crystal & symmetry & case & method & remark & E_vac − E_CBM [eV] \\
\hline
monoclinic AlGaO3 (100) & No. 12 & t_film = 17.3 Å & DFT-LDA & - & 3.76 \\
monoclinic LiBO2 (010) & No. 14 & t_film = 4.4 Å & GGA-PBEsol & doubtful: the cell's symmetry or starting geometry may have kept it from a lower structure & 2.08 \\
hexagonal Hg3AsSe4I & No. 186 & two-dimensional crystal, 2-layer-thick film & DFT-LDA & doubtful & 4.39 \\
ordered SnS1.5Se0.5 & - & Ge atom occupying a Sn lattice site (Ge_Sn) (next to 5 S and 1 Se) in a sheet, substitution level 1/12 & GGA-PBEsol & - & 5.32 \\